DFT results

formula  symmetry  system  theory  remark  result  experiment
GaB7In4P8As4  No. 42  -  GGA-PBEsol  -  density of states within about 0.4 eV of the Fermi energy 0.083 states/eV per atom; energy of mixing ΔE_mix (reference states: Ga2InP2As and B2InP2As, both in space group Pmm2) 27.85 meV/atom  -
NbPtSi  No. 62  iridium incorporated on the platinum sublattice, 1 in 8  optB88-vdW  -  density of states within about 0.4 eV of the Fermi energy 0.552 states/eV per atom  -
D88 pentatitanium trisilicide  -  iridium incorporated on the silicon sublattice, 1 in 12  HSE  -  density of states within about 0.4 eV of the Fermi energy 0.483 states/eV per atom  -
Ta3NbCo8  P-4m2  neutral Ta vacancy (next to 12 Co, 2 Nb and 2 Ta), 24-atom cell  N12  -  density of states within about 0.4 eV of the Fermi energy 1.574 states/eV per atom; DOS spin polarization near E_F -9.87 %; total spin magnetic moment of the cell 3.982 Bohr magnetons; largest local magnetic moment (spin contribution) 0.346 Bohr magnetons  -
SrHf3As4  No. 194  neutral arsenic vacancy (next to 3 Hf and 3 Sr), 48-atom cell  HSE  -  density of states within about 0.4 eV of the Fermi energy 0.307 states/eV per atom  -
KFeF3  Pm-3m  -  WC  -  density of states within about 0.4 eV of the Fermi energy 0.645 states/eV per atom; DOS spin polarization near E_F -99.98 %; largest local magnetic moment (spin contribution) 3.461 Bohr magnetons  ordered moment 4.4 μB (perovskite, for Fe, neutron diffraction)
Co7Cu  No. 166  gallium incorporated on the cobalt sublattice (site 4 of 4), 14.3% Ga  r2SCAN+rVV10  -  density of states within about 0.4 eV of the Fermi energy 0.655 states/eV per atom; DOS spin polarization near E_F -59.18 %; total spin magnetic moment of the cell 11.04 Bohr magnetons; largest local magnetic moment (spin contribution) 1.986 Bohr magnetons  -
Mn2PtNi9  Cmmm  neutral Ni vacancy (site 3 of 4), 24-atom cell  HSE  -  density of states within about 0.4 eV of the Fermi energy 0.250 states/eV per atom; DOS spin polarization near E_F -24.62 %; total spin magnetic moment of the cell 32.58 Bohr magnetons; largest local magnetic moment (spin contribution) 4.042 Bohr magnetons  -
Mo2Ru4CuAl  No. 166  -  GGA-PBEsol  -  density of states within about 0.4 eV of the Fermi energy 0.432 states/eV per atom  -
Zr2Cr3Si  No. 194  neutral silicon vacancy, 36-atom cell  GGA-PBEsol  -  density of states within about 0.4 eV of the Fermi energy 0.991 states/eV per atom  -
NbMoRu6  No. 123  zirconium incorporated on the niobium sublattice, 1 in 4  r²SCAN  -  density of states within about 0.4 eV of the Fermi energy 1.033 states/eV per atom  -
LaZnGa3  No. 2  -  r²SCAN  -  density of states within about 0.4 eV of the Fermi energy 0.298 states/eV per atom  -
Sc3Sb2S  No. 164  -  GGA-PBEsol  -  density of states within about 0.4 eV of the Fermi energy 0.365 states/eV per atom  -
Nb3In  No. 223  rhenium incorporated on the niobium sublattice, 1 in 24  GGA-PBEsol  -  density of states within about 0.4 eV of the Fermi energy 1.244 states/eV per atom  -
Co3PdPtNi3  No. 69  -  GGA-PBEsol  -  density of states within about 0.4 eV of the Fermi energy 1.259 states/eV per atom; DOS spin polarization near E_F -65.71 %; largest local magnetic moment (spin contribution) 1.812 Bohr magnetons; energy of mixing ΔE_mix (reference states: Co3Pt2Ni3 and Co3Pd2Ni3, both in space group Pmmm) -3.516 meV/atom  -
TiCo2Ni3Al4  P4mm  Zn substituting for Al (site 2 of 4), 25% Zn  GGA-PBEsol  -  density of states within about 0.4 eV of the Fermi energy 0.638 states/eV per atom  -
In3AlAsSb3  P3m1  Si substituting for As, 1 in 4  rev-vdW-DF2  -  density of states within about 0.4 eV of the Fermi energy 0.164 states/eV per atom  -
Ir6NiRu  No. 65  -  N12  -  density of states within about 0.4 eV of the Fermi energy 1.145 states/eV per atom  -
Rb2CaAgF6  P4/mmm  -  N12  -  density of states within about 0.4 eV of the Fermi energy 0.229 states/eV per atom  -
Cu3AsS4  No. 215  iron incorporated on the arsenic sublattice, 1 in 4  OFR2  -  density of states within about 0.4 eV of the Fermi energy 0.475 states/eV per atom; DOS spin polarization near E_F 8.37 %; total spin magnetic moment of the cell 3.303 Bohr magnetons; largest local magnetic moment (spin contribution) 3.173 Bohr magnetons  -
YCu6Ga6  No. 12  mercury incorporated on the gallium sublattice (site 3 of 3), 1 in 12  r2SCAN+SOC  -  density of states within about 0.4 eV of the Fermi energy 0.249 states/eV per atom  -
ScNi2Al3  No. 194  neutral aluminum on the nickel site, 48-atom cell  LDA  -  density of states within about 0.4 eV of the Fermi energy 0.449 states/eV per atom  -
Sc2HfN3  P-3m1  neutral C interstitial, 24-atom cell  BLYP  -  density of states within about 0.4 eV of the Fermi energy 0.195 states/eV per atom  -
Hf2IrSi2  No. 127  -  HSE  -  density of states within about 0.4 eV of the Fermi energy 0.250 states/eV per atom  -
Cr5Al8  No. 160  manganese incorporated on the chromium sublattice (next to 3 Al and 9 Cr), 1 in 10  GGA-PBEsol  -  density of states within about 0.4 eV of the Fermi energy 0.824 states/eV per atom; DOS spin polarization near E_F -1.30 %; total spin magnetic moment of the cell 3.365 Bohr magnetons; largest local magnetic moment (spin contribution) 0.760 Bohr magnetons  -
Ti  C2/m  Ta substituting for Ti (site 1 of 2), 1 in 36  OFR2  -  density of states within about 0.4 eV of the Fermi energy 1.365 states/eV per atom  -
Pt2NiCuAl6  No. 8  zinc incorporated on the platinum sublattice (next to 8 Al, 2 Cu and 1 Pt), 1 in 6  HISS  -  density of states within about 0.4 eV of the Fermi energy 0.155 states/eV per atom  -
NaLiPo2Se2S2  No. 22  -  r²SCAN  -  density of states within about 0.4 eV of the Fermi energy 0.217 states/eV per atom; energy of mixing ΔE_mix (reference states: NaPoSeS and LiPoSeS, both in space group I-4m2) 2.381 meV/atom  -
Mo5RuAl2  P-4m2  neutral Al-on-Ru antisite, 32-atom cell  HSE  -  density of states within about 0.4 eV of the Fermi energy 0.415 states/eV per atom  -
Ca2NiZn7  C222  Au substituting for Zn (site 2 of 5), 1 in 21  LDA  doubtful  density of states within about 0.4 eV of the Fermi energy 0.471 states/eV per atom  -
CaAu2Zn2Ga2  No. 166  -  mBEEF  -  density of states within about 0.4 eV of the Fermi energy 0.340 states/eV per atom  -
MgAg8Sn2  No. 2  neutral interstitial carbon atom, 33-atom cell  r²SCAN  -  density of states within about 0.4 eV of the Fermi energy 0.276 states/eV per atom  -